r2SCAN+rVV10 run on P63/mmc La (0001)/P42/mnm IrO2 (110) finished: separation work = 5.18 J/m², minimum distance across the interface d_min = 2.32 Å, CPD = -2.61 eV
HSE06 with spin-orbit coupling where it matters, over all directions run on GaAlN2 in #156 finished: average electron effective mass = 0.26 m₀